Computed values

formula & system & functional & remark & net spin on the atom (in its Voronoi cell) [electrons] & net d spin on the atom (in its PAW sphere) [electrons] \\
\hline
ferroelectric orthorhombic hafnia & Ti–Zr defect pair (TiHf–ZrHf), charge -2, spin 1, about C1 symmetry, nucleus: Hf with 7 O at 2.06 to 2.28 Å, 3.51 Å from the atom with the most spin & HSE & the electron may be partly the host's own & 0.003 & 0.002 \\